Computed values

At the r2SCAN meta-GGA level, KAgV<sub>2</sub>O<sub>6</sub> [C2/c, #15] shows a largest spin moment on one atom of 0.000 μB.

According to rSCAN, AuCrO<sub>2</sub> [C2/m, #12] has a largest spin moment on one atom of 2.801 μB.